Calculated properties

DFT (r2SCAN) predicts that ordered Li₃Ta₀.₅Nb₀.₅O₄ (P1̄, #2) (remark: doubtful: it includes the strain energy of another functional's geometry) has a Li₃TaO₄–Li₃NbO₄ mixing energy (C2/m endmembers as reference) of -0.383 meV/atom.